Simulation summary

According to PBEsol, FeIr4In3 [P4/mmm] has an elastic constant C13 of 193.0 GPa, an elastic constant C33 of 263.4 GPa, an elastic constant C44 of 95.38 GPa, a largest spin moment on one atom of 3.204 μB, a Poisson's ratio (Hill average) of 0.347 and a longitudinal speed of sound in a polycrystal of 4.486 km/s.
At the PBEsol level, Sr3AsClBr2 [P4/mmm] shows an elastic constant C13 of 8.39 GPa, an elastic constant C33 of 80.46 GPa, an elastic constant C44 of 13.66 GPa, a Poisson's ratio (Hill average) of 0.242, a longitudinal speed of sound in a polycrystal of 3.993 km/s and a transverse speed of sound in a polycrystal of 2.330 km/s.
At the optPBE-vdW level, CsSnSb [P63mc] shows an elastic constant C13 of 12.52 GPa, an elastic constant C33 of 33.95 GPa, an elastic constant C44 of 13.94 GPa, a Poisson's ratio (Hill average) of 0.255, a longitudinal speed of sound in a polycrystal of 2.753 km/s and a transverse speed of sound in a polycrystal of 1.580 km/s.
At the r2SCAN level, AgInSiSe4 [I-4] shows an elastic constant C13 of 27.45 GPa, an elastic constant C33 of 47.89 GPa, an elastic constant C44 of 24.46 GPa, a Poisson's ratio (Hill average) of 0.272, a longitudinal speed of sound in a polycrystal of 3.365 km/s and a transverse speed of sound in a polycrystal of 1.882 km/s.